Simulation summary

Calculations on the cleavage of the Hf–O bond by aqueous HF2⁻ in the Hf(OH)3-OHf(OH)3 cluster model of HfO2 (1 M etchant, 4 extra explicit solvent waters, competing path to the lowest found, bond from metal to incoming group forms first) with ωB97M-V/C-PCM//B3LYP-D4 (remark: this method missed its lab check; the metal has fewer neighbors than in many solids, so may react far more easily than its film; the metal may hold too few waters; ωB97M-V's barriers on metals are below measured ones; forms with a further bridge, which can be much lower, were left out) yield a Gibbs energy barrier at 25 °C (largest rise from the reactants or any minimum reached first) of 49.4 kJ/mol.
Calculations on the cleavage of the Sn–O bond by aqueous HF2⁻ in the Sn(OH)3-OSn(OH)3 cluster model of SnO2 (3 additional explicit water molecules, 1 M etchant, pathway in which the metal first binds the incoming group) with ωB97M-V/SMD//B3LYP-D4 (remark: this method missed its lab check; the metal has fewer neighbors than in many solids, so may react far more easily than its film; the metal may hold too few waters; ωB97M-V's barriers on metals are below measured ones; forms with a further bridge, which can be much lower, were left out) yield a Gibbs energy barrier at 25 °C (largest rise from the reactants or any minimum reached first) of 53.7 kJ/mol and a log10 of the Eyring rate per bond in s⁻¹ (25 °C, 1 mol/L of etchant) of 3.4.